Task: estimate the r²SCAN result for Ir3Zn7 (C2/m, #12).
Answer: reflectance (450 nm) 43 %, reflectance (550 nm) 50 %, reflectance (633 nm) 55 % and reflectance (650 nm) 56 %

Q: What does r²SCAN give for Sr2ScPt3As4 (P-4m2)?
A: The reflectance (450 nm) is 38 %, the reflectance (550 nm) is 39 %, the reflectance (633 nm) is 36 % and the reflectance (650 nm) is 36 %.

Q: What does r²SCAN give for Ti4Zn2N (Fd-3m)?
A: The reflectance (450 nm) is 57 %, the reflectance (550 nm) is 54 %, the reflectance (633 nm) is 50 % and the reflectance (650 nm) is 51 %.

Task: estimate the r²SCAN result for Mg4Au3Ga (P4/mmm, #123).
Answer: reflectance (450 nm) 82 %, reflectance (550 nm) 88 %, reflectance (633 nm) 88 % and reflectance (650 nm) 89 %

Task: estimate the r²SCAN result for SrMg2Au2Ga2 (R-3m).
Answer: reflectance (450 nm) 43 %, reflectance (550 nm) 44 %, reflectance (633 nm) 56 % and reflectance (650 nm) 58 %

Task: estimate the r²SCAN result for Ca2MgGa2 (C2/m, #12).
Answer: reflectance (450 nm) 49 %, reflectance (550 nm) 61 %, reflectance (633 nm) 62 % and reflectance (650 nm) 62 %

Q: What does r²SCAN give for TaNiRhPd (Pmmm, #47)?
A: The reflectance (450 nm) is 63 %, the reflectance (550 nm) is 62 %, the reflectance (633 nm) is 62 % and the reflectance (650 nm) is 61 %.

Q: What does r²SCAN give for Ti2FePt (P4/mmm, #123)?
A: The reflectance (450 nm) is 46 %, the reflectance (550 nm) is 49 %, the reflectance (633 nm) is 54 % and the reflectance (650 nm) is 55 %.

Task: estimate the r²SCAN result for Hf3Zn4Al2 (C2/m, #12).
Answer: reflectance (450 nm) 43 %, reflectance (550 nm) 47 %, reflectance (633 nm) 50 % and reflectance (650 nm) 50 %

Q: What does r²SCAN give for Ca3Pd6Bi5 (Immm, #71)?
A: The reflectance (450 nm) is 44 %, the reflectance (550 nm) is 43 %, the reflectance (633 nm) is 54 % and the reflectance (650 nm) is 56 %.

Task: estimate the r²SCAN result for SrNi2Ir (R3m, #160).
Answer: reflectance (450 nm) 51 %, reflectance (550 nm) 55 %, reflectance (633 nm) 58 % and reflectance (650 nm) 59 %

Task: estimate the r²SCAN result for Pd2AuO4 (I4_1/a, #88).
Answer: reflectance (450 nm) 36 %, reflectance (550 nm) 36 %, reflectance (633 nm) 35 % and reflectance (650 nm) 35 %

Task: estimate the r²SCAN result for Ca2Ni5Zn12 (R-3m).
Answer: reflectance (450 nm) 56 %, reflectance (550 nm) 58 %, reflectance (633 nm) 63 % and reflectance (650 nm) 63 %

Task: estimate the r²SCAN result for Hf6ZnSb2 (P-62m, #189).
Answer: reflectance (450 nm) 50 %, reflectance (550 nm) 51 %, reflectance (633 nm) 53 % and reflectance (650 nm) 53 %

Task: estimate the r²SCAN result for La2PdPt4Zn3 (P-4m2).
Answer: reflectance (450 nm) 48 %, reflectance (550 nm) 51 %, reflectance (633 nm) 54 % and reflectance (650 nm) 55 %

Q: What does r²SCAN give for La2MgRuC (P4/mmm, #123)?
A: The reflectance (450 nm) is 49 %, the reflectance (550 nm) is 55 %, the reflectance (633 nm) is 53 % and the reflectance (650 nm) is 55 %.

Q: What does r²SCAN give for WMnRhIr (Pmmm, #47)?
A: The reflectance (450 nm) is 63 %, the reflectance (550 nm) is 64 %, the reflectance (633 nm) is 62 % and the reflectance (650 nm) is 61 %.

Task: estimate the r²SCAN result for Hf3Fe2In (P4/mmm, #123).
Answer: reflectance (450 nm) 52 %, reflectance (550 nm) 50 %, reflectance (633 nm) 50 % and reflectance (650 nm) 50 %

Q: What does r²SCAN give for NbCo2B2 (I4/mmm, #139)?
A: The reflectance (450 nm) is 47 %, the reflectance (550 nm) is 55 %, the reflectance (633 nm) is 58 % and the reflectance (650 nm) is 59 %.

Task: estimate the r²SCAN result for Sc2AgAu (P4/mmm).
Answer: reflectance (450 nm) 32 %, reflectance (550 nm) 30 %, reflectance (633 nm) 47 % and reflectance (650 nm) 50 %

Task: estimate the r²SCAN result for La2Ni3InSi4 (P-4m2, #115).
Answer: reflectance (450 nm) 48 %, reflectance (550 nm) 47 %, reflectance (633 nm) 47 % and reflectance (650 nm) 47 %

Q: What does r²SCAN+rVV10 give for La2Sc2Bi2P (I4/mmm, #139)?
A: The reflectance (450 nm) is 36 %, the reflectance (550 nm) is 37 %, the reflectance (633 nm) is 36 % and the reflectance (650 nm) is 36 %.

Q: What does r²SCAN give for ScTiSnC (P-3m1, #164)?
A: The reflectance (450 nm) is 44 %, the reflectance (550 nm) is 52 %, the reflectance (633 nm) is 52 % and the reflectance (650 nm) is 54 %.

Q: What does r²SCAN give for RbAu2Pb2 (C2/m, #12)?
A: The reflectance (450 nm) is 48 %, the reflectance (550 nm) is 46 %, the reflectance (633 nm) is 50 % and the reflectance (650 nm) is 50 %.